trigonal Y2CN2O2 (space group P-3m1)
functional: SevenNet-0 (machine-learned potential)
mean atomic volume: 14 Å³/atom

tetragonal CsAlTe2 (space group I4/mcm)
functional: DFT-PBEsol
mean atomic volume: 36 Å³/atom

tetragonal Hf2MnRh (space group P4/mmm), [110] axis strained uniaxially by +1.6%
functional: DFT-PBEsol
mean atomic volume: 16 Å³/atom

monoclinic ordered HgS0.25Se0.75 (space group Cm)
functional: DFT-r2SCAN
mean atomic volume: 29 Å³/atom

orthorhombic Au2AgZn (space group Cmmm)
functional: PET-OMAD-S (machine-learned potential)
mean atomic volume: 16 Å³/atom

MgBe3Se4 (space group P-43m)
functional: DFT-r2SCAN
mean atomic volume: 19 Å³/atom

Mg3CuZn2 (space group P4/mmm)
functional: DFT-r2SCAN
mean atomic volume: 17 Å³/atom

tetragonal Ca3MgSc2Ag6 (space group I4mm)
functional: r²SCAN+D3(BJ)-ATM
mean atomic volume: 22 Å³/atom